Simulation summary

Crystal & Space group & Functional & Centre of gravity of the occupied Te 5s states with respect to the Fermi energy [eV] & Number of 5p electrons per tellurium atom in filled states & Centre of gravity of the occupied Te 5p states with respect to the Fermi energy [eV] \\
\hline
Bi3 La6 Sb2 Te1 & C2/m & r2SCAN+rVV10 & -11.96 & 4.5 & -3.72 \\